Crystal & Space group & Case & Method & Remark & Result \\
\hline
α-cristobalite SiO$_{2}$(101) surface with 4.9 single silanol groups per nm² & - & band of the O-H stretch of weakly hydrogen-bonded OH bonded to Si (2 modes per cell) at the reacting site before the step Mo(CO)6 → Mo(CO)5* + CO, 1.6 nm² cell & GGA-PBEsol & not checked against measurements; rough, from few k-points & in-plane infrared intensity I$_{x}$ + I$_{y}$ per cell 1000 km/mol \\
splitting of surface-bound MoO(NH$_{3}$)Cl$_{3}$ into surface-bound MoO(NH$_{2}$)Cl$_{3}$ and one hydrogen adatom on the (001) face of beta-Mo$_{2}$N terminated by molybdenum and nitrogen & - & - & harmonic transition-state theory on rev-vdW-DF2 & this method missed its lab check on barriers & log10(k$_{1}$/s⁻¹), forward step, T = 200 °C -0.6; log10(k$_{1}$/s⁻¹), forward step, T = 300 °C 1.7; log10(k$_{1}$/s⁻¹), forward step, T = 400 °C 3.3; log10 of the site-normalized backward rate constant in s⁻¹ at unit coverages, 300 °C -0.5 \\
gaseous Au(PMe3) & - & name: (trimethylphosphine)gold & ωB97X-D3(BJ) & - & r(Au-P) 2.325 Å \\
Cu_6 on Si(111):CH$_{3}$, one CH$_{3}$ per outermost Si atom & - & lowest form found, unreacted with the surface & HSE06+D3(BJ)//r²SCAN+rVV10 & the same calculation in r2SCAN+rVV10 missed its lab check; an atom lies within the surface; includes the cost of raising sunken adatoms to the surface & −E$_{form}$ per atom of the adsorbed cluster, relative to isolated adatoms (positive = stable) 0.01 eV \\
4H-SiC & P6$_{3}$mc & missing C atom neighboring Mg incorporated on the Si sublattice, 4H polytype, charge -1, spin 1/2, on the hexagonal site of C and the quasi-cubic site of Si, about Cs symmetry, nucleus: C with 4 Si at 1.87 to 1.90 Å, 4.88 Å from the atom with the most spin, mean of 2 alike & HSE & - & ¹³C hyperfine A-tensor eigenvalue closest to zero 18.4 MHz; principal ¹³C hyperfine coupling constant of intermediate magnitude 18.7 MHz; ¹³C hyperfine tensor eigenvalue with the largest absolute value 26.7 MHz; core spin-polarisation contribution to the ¹³C Fermi contact term -2.27 MHz \\
hydroxylated ($\bar{1}$11) surface of monoclinic HfO$_{2}$ with 2.3 terminal and 2.3 bridging OH groups per nm² & - & surface Hf atom (bonded to 6 O, and to Cl of the adsorbate; 1.6 Å below the adsorbate-free surface's top heavy atom; one of 2 alike) beside intact adsorbed AlCl3, coverage 0.76 per nm² & r²SCAN ΔSCF on r²SCAN+rVV10 geometries & its lab check passed, but had no case like this; less sure for a transition metal in a compound & Hf 4f7/2 relative binding energy (substrate line set to zero) 0.22 eV; initial-state component of the Hf 4f7/2 binding energy shift with respect to the substrate line 0.14 eV; Hf 4f7/2 XPS shift due to final-state effects, measured from the substrate's own peak 0.08 eV \\
RhSi & P2$_{1}$3 & Si antisite on the Rh site & PBEsol + dilute-defect thermodynamics & not checked against measurements & effective formation energy at 300 °C in the stoichiometric crystal 3.81 eV; effective formation energy at 300 °C with 0.2 at.% excess Rh 5.79 eV; effective formation energy at 300 °C with 0.2 at.% excess Si 1.18 eV \\
gaseous ZnMe(CH2Ph) & - & name: (benzyl)(methyl)zinc & r²SCAN-D4//ωB97X-D3(BJ) & not checked against measurements & adiabatic ionization energy 7.40 eV \\
SiGe:Ga (F-43m, N_Ga = 7.3×10²⁰ cm⁻³, 3.12% of Si sites) & - & ordered alloy, periodic array of neutral dopants, at the undoped r2SCAN lattice, site symmetry -43m & r²SCAN & not checked against measurements & interatomic distance from Ga averaged over its first nearest neighbors (1NN) 2.416 Å; displacement of the Ga atom from its ideal lattice site 0.00 Å; mean undoped-host bond length at the substitution site 2.402 Å \\
Nb & Im-3m & free-standing 1.17 nm thick (110) film, 5 atomic layers, 300 K, current along [001] & PBEsol on rescaled r²SCAN geometries & not checked against measurements & ballistic conductance per unit width 24.9 G₀/nm; ballistic conductance per unit cross-sectional area 1.66 ×10¹⁵ S/m²; ballistic conductance per unit area relative to bulk 0.843; (σ/τ)/(σ/τ)_bulk at equal constant τ 0.788 \\
amorphous Ga-Zn oxide (Ga:Zn = 1:2) & - & O atom (neighbours Ga at 1.86 Å (which has 4 O), Zn at 1.96 Å (4 O), Zn at 1.97 Å (4 O), Zn at 2.49 Å (5 O); 2.42 Å from the defect) at an O vacancy (charge +1; the missing O was bonded to 2 Ga and 1 Zn; nearest metals Zn at 1.8 Å, Ga at 1.9 Å, Ga at 2.3 Å, Zn at 2.8 Å and Ga at 3.4 Å) & HSE06 on r²SCAN geometries & not checked against measurements; a learned potential made the glass; it may ionize in a larger cell; this form is never the stable one in HSE06 & one-third of the trace of the ¹⁷O hyperfine tensor -103 MHz; principal ¹⁷O hyperfine coupling constant of smallest magnitude -86.0 MHz; intermediate-magnitude principal value of the ¹⁷O hyperfine tensor -86.0 MHz; ¹⁷O hyperfine principal value (largest in magnitude) -138 MHz \\
Pt$_{5}$MgAs & P4/mmm & r2SCAN structure & HSE06 + Boltzmann transport with a constant mean free path & not checked against measurements & transverse orbital magnetoresistance ratio averaged over three axes for field times mean free path of 100 T nm 1.2 %; transverse orbital magnetoresistance ratio averaged over three axes for field times mean free path of 1000 T nm 30 %; three-axis-averaged longitudinal orbital magnetoresistance at Bλ = 100 T·nm 0.37 %; three-axis-averaged longitudinal orbital magnetoresistance at Bλ = 1000 T·nm 11 % \\
gaseous HfCpBr2⁻ & - & singlet, anion of: dibromo(cyclopentadienyl)hafnium & ωB97X-D3(BJ) & a ground state's spin is unsure & largest Br–Hf–Cg angle (Cg = Cp ring centroid) 128 degrees \\
amorphous Si$_{3}$N$_{4}$ with 4.3×10¹⁴ cm⁻² NH$_{2}$ and 4.3×10¹⁴ cm⁻² NH & - & reaction Mo(cht)(CO)3 → Mo(cht)(CO)2* + CO (Mo(cht)(CO)3 = tricarbonyl(cycloheptatriene)molybdenum) at a full inhibitor layer of butanal (bound by butanal → C4H8O*; 0.9 per nm²), 1.16 nm² cell, gas at 10 Pa & transition-state theory on optB88-vdW//r²SCAN+rVV10 & not checked against measurements; an unconfirmed saddle; its edge-sharing tetrahedra may be unusually reactive; one patch of a glass that a learned potential made; the slab has a lower form; with estimated vibrations & Arrhenius activation energy for reaction from the adsorbed state (250 °C) 1.36 eV; log10 of the rate constant from the adsorbed state in s⁻¹ at 250 °C -0.6; common logarithm of the rate coefficient for the reverse process (per second) at 250 °C 6.2; log10 of the reaction probability per surface collision at 250 °C -9.1 \\
gaseous bis(hexafluoroacetylacetonato)palladium (Pd(hfac)2) & - & Pd atom (bonded to 4 O), isolated molecule & RPBE ΔSCF on r²SCAN+rVV10 geometries & its lab check passed, but lacked some of these elements; its calibration, in a metal, may not carry over; functionals disagree widely; less sure for a transition metal in a compound & Pd 3d5/2 XPS binding energy on the vacuum scale with single-line experimental calibration 344.52 eV \\
AlH$_{2}$(acac) adsorbed on Al/Co-terminated CoAl(110) & - & acac: acetylacetonate & rev-vdW-DF2 & some starts fell apart, so it may be short-lived & ΔZPE of adsorption 0.01 eV; net Bader charge of the adsorbate 0.44 e; adsorption-induced work function shift Δφ for a surface area of 0.91 nm² per adsorbate -1.65 eV; ω$_{max}$ of the adsorbate (harmonic) 3118 1/cm \\